Computed values

formula	case	functional	remark	result
isolated neutral Zn–In diatomic system	lowest electronic state found, relative to the separate atoms	scalar-relativistic PBE0	not checked against measurements	interaction energy (2.2 Å apart) 0.694 eV; interaction energy (2.4 Å apart) 0.028 eV; interaction energy (2.6 Å apart) -0.240 eV
gaseous TiCl3(O2CH)	name: trichloro(formato)titanium	ωB97M-V//ωB97X-D3(BJ)	-	Cl 3p share of the orbital emptied by vertical ionization 99 %; root-mean-square radius of the orbital emptied by vertical ionization 2.1 Å
Al(C2H5)Br* dissociation into AlBr* and C2H5* on the Al/Sc-terminated Al3Sc(111) surface	-	optB88-vdW//rev-vdW-DF2	this method puts whole depositions too far uphill	reaction energy (each species adsorbed separately) 0.38 eV
free-standing HfO2 slab (parent phase: tetragonal P42/nmc, orientation: (110), cation layers: 6)	indexed on a 3.6 × 3.6 × 5.2 Å cell, with 2 HF taken up on each face per 26 Å² cell	r²SCAN+rVV10	not checked against measurements; it may have no barrier to the lower form; sensitive to the arrangement of H; only metastable	magnitude of the difference between its faces' vacuum levels 0.00 eV
gas-phase reaction NbO(NEtMe)3 → NbO(NEtMe)2 + NEtMe	-	ωB97M-V//PBE0-D3(BJ)	not checked against measurements	bond dissociation enthalpy at 298 K 346.3 kJ/mol; Gibbs energy of reaction at 298 K and 1 bar 282 kJ/mol; Gibbs energy of reaction at 500 K and 1 bar 238 kJ/mol; Gibbs energy of reaction at 700 K and 1 bar 194 kJ/mol
the reaction CH3NCH2* → CH2NCH2* + H* on Al/Co-terminated CoAl(110)	-	r²SCAN+rVV10//rev-vdW-DF2	not checked against measurements; the slab's lower magnetic state isn't used	reaction energy (each species adsorbed separately) 0.00 eV
solution-phase reaction SiH(NH2)3 + H2O → Si(OH)(NH2)3 + H2 (solvent: water)	undissociated molecules at 1 mol/L in pure water, no explicit solvent	DLPNO-CCSD(T)/CBS//B3LYP-D4 plus ωB97M-V/SMD solvation	checked against only a few measurements	Gibbs energy of reaction at 25 °C -87.6 kJ/mol
BCl3(a) → BCl2(a) + Cl(a) on the Rh(211) facet	-	harmonic transition-state theory on rev-vdW-DF2	this method missed its lab check on barriers	log10 of the forward rate constant in s⁻¹ (200 °C) 12.1; log10 of the forward rate constant in s⁻¹ (300 °C) 12.3; log10 of the forward rate constant in s⁻¹ (400 °C) 12.3; log10 of the backward rate constant in s⁻¹ (300 °C, per site at unit coverages) 3.7; log10 of the reaction probability per collision from the gas (300 °C) 0.0
gas-phase ion-pair formation e⁻ + Ta(NEt)F3 → TaF3⁻ + NEt⁺ (rearranged) + e⁻	-	B2GP-PLYP-D3(BJ)//ωB97X-D3(BJ)	not checked against measurements	thermochemical threshold energy at 0 K 12.20 eV
Si-terminated RhSi(011) surface (MnP type, axes b < a < c) with adsorbed F atoms	1.58 nm² cell	rev-vdW-DF2	not checked against measurements; the surface itself rearranges; lies above a mixture of thinner and denser layers in rev-vdW-DF2	mean formation energy per adsorbate (7.6 per nm², against F2(g)) -3.77 eV
amorphous In-Ga-Zn oxide (In:Ga:Zn = 2:3:1)	O atom (bonded to 1 In and 2 Ga at 1.84 to 2.22 Å), defect-free, quenched sample 2	LAK on r²SCAN geometries	such values missed their lab check; a learned potential made the glass	quadrupole coupling C_Q of ¹⁷O 5.17 MHz
reaction Ta(N(CH3)2)5(NH)* → Ta(N(CH3)2)4(NH)* + N(CH3)2* on N-terminated ε-TaN(10-11)	-	rev-vdW-DF2	this method missed its lab check	activation barrier from the adsorbed reactant 0.64 eV
bare Si(001)-2×1	band of the skeletal bend at C bonded to four Si (mixed with the motion of the slab's own bonds; symmetric Si-C stretch of C bonded to four Si; one mode per cell) at the reacting site after the step SiH2Cl2(g) → SiHCl2* + H* (at the two atoms of one dimer (bare Si and bare C)), 2.4 nm² cell	r²SCAN+rVV10	not checked against measurements; this method's intensities are noisy on Si and Ge, and weak ones by twofold or more; the product may have lower forms	infrared intensity (per cell, field normal to the surface) 0.2 km/mol
(10-10) surface of AlN with one OH group bound to each outermost aluminum atom and one hydrogen atom to each outermost nitrogen atom	Hf atom (in C6H18HfN3; bonded to 3 N, and to 2 O of the surface) of the adsorbed product of the step O-H* + Hf(NMe2)4 → O-Hf(NMe2)3* + HNMe2, coverage 1.08 per nm²	HSE06 ΔSCF on r²SCAN+rVV10 geometries	not checked against measurements; the surface is metastable, as it has a lower form; the product may have lower forms; less sure for a transition metal in a compound	core-level Hf 4f7/2 binding-energy shift (relative to Hf bonded to 4 N in gaseous Hf(NMe2)4) -0.48 eV
ZrO2 with the monoclinic P21/c structure, In acceptors on 6.25% of the cation sublattice, O-site vacancies (1.56%) providing charge compensation	stress-free, one quasi-random Zr30In2O63 cell	r²SCAN+rVV10	not checked against measurements	Hill bulk modulus 174 GPa; Hill shear modulus 89 GPa
the gas-phase dissociative ionization e⁻ + VI3 → VI2⁺ + I + 2 e⁻	-	B2GP-PLYP-D3(BJ)//ωB97X-D3(BJ)	not checked against measurements; includes a large, rough spin-orbit shift; an electronic state is unsure; spin-contaminated	thermochemical threshold energy at 0 K 10.85 eV
gas-phase reaction Si(CH3)2(N(CH3)2)2 + Si(OH)(OSiH3)3 → Si(CH3)2(N(CH3)2)(OSi(OSiH3)3) + HN(CH3)2	second reactant: a molecular model of a lone silanol; surface modeled: silica	transition-state theory with Eckart tunneling on ωB97M-V//ωB97X-D3(BJ)	not checked against measurements; part of the path wasn't followed, so the barrier may be higher	log10 of the rate constant in cm³ molecule⁻¹ s⁻¹ (100 °C, high-pressure limit) -21.5; log10 of the rate constant in cm³ molecule⁻¹ s⁻¹ (200 °C, high-pressure limit) -20.9; log10 of the rate constant in cm³ molecule⁻¹ s⁻¹ (300 °C, high-pressure limit) -20.4; log10 of the rate constant in cm³ molecule⁻¹ s⁻¹ (400 °C, high-pressure limit) -20.1
CH3CNHCH on Ir(111)	-	optB88-vdW//rev-vdW-DF2	the same calculation in rev-vdW-DF2 missed its lab check	formation energy (against CH4(g), NH3(g) and H2(g)) 1.99 eV
gaseous AlMe(OEt)	name: ethoxo(methyl)aluminium	binary-encounter-Bethe (BEB) theory on Hartree-Fock orbitals with an ωB97M-V threshold	not checked against measurements	total electron-impact ionization cross section at 8 eV 0.192 Å²; total electron-impact ionization cross section at 10 eV 0.621 Å²; total electron-impact ionization cross section at 12 eV 1.02 Å²; total electron-impact ionization cross section at 15 eV 2.21 Å²; total electron-impact ionization cross section at 20 eV 5.07 Å²; total electron-impact ionization cross section at 30 eV 9.14 Å²
uncovered (110) face of molybdenum	surface Mo atom (bonded to 10 Mo, and to O of the adsorbate; level with the adsorbate-free surface's top heavy atom; one of 2 alike) beside reacted SOCl2 (split into S (on Mo), O (on Mo) and 2 × Cl (on Mo)), coverage 0.89 per nm²	r²SCAN+rVV10	other products may be lower	shortest bond length Mo-Mo 2.63 Å; longest bond length Mo-Mo 3.16 Å; bond length Mo-O (to the adsorbate) 2.01 Å
Ti-site-substituted SrTiO3 in the perovskite structure (1 Hf per 4 f.u.)	(001) film at +2% biaxial strain, space group P1, pseudocubic axes a ≤ b	DFT-LDA	not checked against measurements; for one orientation of the dopants	lattice constant a 3.981 Å; lattice constant b 3.981 Å; lattice constant c 3.850 Å; volume per formula unit 61.02 Å³; mean bond angle at the anions that join octahedra 164.2 degrees; largest deviation of a cell angle from 90° 0.1 degrees
amorphous mixed oxide of indium, gallium and zinc in the atomic proportions 3:1:2	O atom (bonded to 2 In and 2 Zn; 3.67 Å from the defect) at an O vacancy (charge 0; the missing O was bonded to 2 In and 2 Zn; nearest metals Zn at 1.7 Å, In at 2.0 Å, Zn at 2.3 Å, In at 2.5 Å and In at 3.2 Å)	HSE06 on r²SCAN geometries	such values missed their lab check; a learned potential made the glass; it may ionize in a larger cell	quadrupole coupling C_Q of ¹⁷O 3.18 MHz
unsupported 8-cation-layer slab model of the (01-12) surface of α-Al2O3 (corundum, R-3c)	indexed on a 4.8 × 4.8 × 13.0 Å cell, with 1 × (O replaced by 2 F) on each face per 24 Å² cell	one-shot HSE06 on r²SCAN+rVV10 orbitals and geometries	this method missed its lab check; the k-mesh can miss a band edge	ionisation energy (from the bulk band edge, mean of both faces) 10.73 eV
H at the coincidence-site-lattice interface Rh(111)/bcc Ta(110)	most stable interstitial site, one solute atom per 0.75 nm², matched at 6:5 surface cells, rotated by 19.5°, Ta strained by -0.4% and -2.4%	r²SCAN	not checked against measurements; an idealized interface, with no sites tried inside the Ta	segregation energy from an interstitial site in bulk Rh (negative if bound) -0.15 eV